DFT results

[r2SCAN] Ti2Ta in #2: number of 3d electrons per titanium atom in filled states = 2.9, mean energy of the filled titanium 3d states measured from the Fermi level = -1.25 eV, number of 5d electrons per tantalum atom in filled states = 4.1, mean energy of the filled tantalum 5d states measured from the Fermi level = -1.78 eV
[r2SCAN] spinel Ag2WO4: average net Bader charge per Ag atom = 0.75 e, average net Bader charge per W atom = 2.89 e, average net Bader charge per O atom = -1.10 e
[r2SCAN] Sr2Pt3CuSb4 in #115: ħω_p (intraband, unscreened) = 4.11 eV, lowest principal unscreened plasma frequency = 3.24 eV, lowest plasmon energy = 13.76 eV, LSPR quality factor −ε′/ε″ (λ = 633 nm) = 0.30, solar absorptivity of the opaque material = 44 %, T_vis of a 10 nm film = 46 %
[r2SCAN] Rh4IrPt5 in #2 (remark: metallic, and in good metals electrons carry most of the heat): B/G = 2.34, compressional wave velocity = 4.99 km/s, v_t = 2.60 km/s, Debye velocity = 2.91 km/s, Θ_D = 355 K, κ_min = 0.95 W/m·K
[r2SCAN + spin-orbit coupling] AlPO4 in P21: magnitude of the valence-band spin splitting = 0.00 meV, conduction band spin-splitting energy = 0.00 meV
[r2SCAN + spin-orbit coupling] Sc3NTe3 in #14: magnitude of the valence-band spin splitting = 0.00 meV, valence-band spin-splitting strength α_v = 0.00 eV Å, conduction band spin-splitting energy = 0.00 meV, k-linear conduction-band spin-splitting coefficient = 0.00 eV Å
[r2SCAN] Sr3Zn8Ga3 in C2/m: number of 3d electrons per zinc atom in filled states = 10, mean energy of the filled zinc 3d states measured from the Fermi level = -7.50 eV, number of 4s electrons per gallium atom in filled states = 1.6, mean energy of the filled gallium 4s states measured from the Fermi level = -6.20 eV, number of 4p electrons per gallium atom in filled states = 3.4, mean energy of the filled gallium 4p states measured from the Fermi level = -2.23 eV
[r2SCAN+U] LaTiSi2O7 in #5: electron effective mass at 14° from the c axis = 11 m0, m_e* (14° from a*) = 15 m0, m_e*[010] = 24 m0